Calculated properties

Formula & Symmetry & System & Functional & Remark & Result \\
\hline
Zr2CSi & Pmn21 & - & PET-OMat-S (machine-learned potential) & doubtful: it relaxed to a cell whose proportions differ from the given one's by over 8% & V/N 16.7 Å^3/atom \\
tetragonal RbSrCl2Br & P4/mbm, tetragonal & (101)-oriented surface, film thickness 9.4 Å & DFT-PBEsol & - & ionization energy 6.61 eV \\
orthorhombic ordered NbAs0.375P0.625 & Amm2, orthorhombic & O_{P} defect (site 4 of 4), site fraction 1/10 & SevenNet-l3i5 (machine-learned potential) & - & substitution energy E_sub 0.38 eV \\
triclinic Sb6S2Te7 & P-1, triclinic & neutral V_{Sb} defect (next to 2 S and 4 Te), relative to the pure elements, supercell of 30 atoms & PET-OMAD-S+D3(BJ) (machine-learned potential) & - & energy of formation 0.90 eV \\
tetragonal CuHg2BS4 & I-4, tetragonal & (100)-oriented surface, film thickness 13.6 Å & DFT-r2SCAN & - & EA 5.20 eV \\
tetragonal YCoSi & P4/nmm, tetragonal & (100)-oriented surface, film thickness 9.8 Å & DFT (LDA) & - & density of electronic states g(E) within roughly 0.2 eV on either side of the Fermi level 0.637 states/eV per atom \\
trigonal NiSiP2 & P3m1, trigonal & (11-20)-oriented surface, film thickness 3.4 Å & r2SCAN+rVV10 & - & density of electronic states g(E) within roughly 0.2 eV on either side of the Fermi level 0.605 states/eV per atom \\
rhombohedral K2PbCr2O8 & R-3m, rhombohedral & neutral V_{O} defect (site 2 of 2), 26-atom host supercell & DFT-r2SCAN & - & computed widest DOS gap near the Fermi level EF 1.449 eV; computed occupied-unoccupied gap 0.416 eV \\